Crystal; Case; Theory; Remark; O 1s XPS shift due to initial-state effects, measured from the substrate's own peak [eV]
(101) surface of α-cristobalite SiO2 with a single-silanol density of 4.9 nm⁻²; "O atom (in C8H24N4O3Ta; bonded to 2 O) of the adsorbed product of the step O-Ta(NMe2)4* + O3 → O-Ta(NMe2)3(NMeCH2-OOOH)* (earlier: Ta(NMe2)5 binds at O-H and loses NMe2 as HNMe2), adsorption density 0.61 nm⁻²"; r2SCAN ΔSCF on r2SCAN+rVV10 geometries; "its lab check passed, but had no case like this; the product may have lower forms"; 3.13